| Compound | Space group | System | Method | Remark | Result |
|---|---|---|---|---|---|
| ordered InP₀.₅Sb₀.₅(11-20) surface | P3m1 | thickness t = 4.4 Å | DFT-PBEsol | - | surface energy per unit area 0.37 J/m² |
| rock-salt CaSe(001) surface | - | thickness t = 8.9 Å | RPBE | doubtful: it includes the strain energy of another functional's geometry | surface energy per unit area 0.32 J/m² |
| F₅H₃Sr₄ | P-43m | - | DFT-r2SCAN | - | ρ_calc 3.796 g/cm3; mean nearest-neighbour distance 2.514 Å; lattice constant a 5.811 Å; mean bond length at the F site for 4-fold coordination 2.515 Å; mean bond length at the H site for 4-fold coordination 2.518 Å |
| ThOS | P4/nmm | (100) surface, 9.8 Å film | DFT-r2SCAN | - | surface energy per unit area 1.20 J/m² |